Computed values

gas-phase reaction GeCl3(OAc) → GeCl3 + OAc
functional: a collision-limit estimate on PBE0-D3(BJ)
remark: not checked against measurements
log10 of an upper bound on the high-pressure rate constant in s⁻¹ at 200 °C: -17.8
log10 of an upper bound on the high-pressure rate constant in s⁻¹ at 300 °C: -11.2
log10 of an upper bound on the high-pressure rate constant in s⁻¹ at 400 °C: -6.6